Simulation summary

According to DFT-r2SCAN, Sc12Ni6Ag (space group Im-3) has a mean Bader charge (Sc) of 1.25 e, a mean Bader charge (Ni) of -1.93 e and a mean Bader charge (Ag) of -2.57 e. At the DFT-r2SCAN level, PtSnSi (space group R-3m) shows a mean Bader charge (Pt) of -1.84 e, a mean Bader charge (Sn) of 0.48 e and a mean Bader charge (Si) of 1.36 e. At the r2SCAN+rVV10 level, C6H8N4 (space group Pna21) shows a mean Bader charge (C) of 0.39 e, a mean Bader charge (H) of 0.35 e and a mean Bader charge (N) of -1.28 e. At the DFT-r2SCAN level, LaAuGa2 (space group Cmcm) shows a mean Bader charge (La) of 1.58 e, a mean Bader charge (Au) of -1.36 e and a mean Bader charge (Ga) of -0.11 e.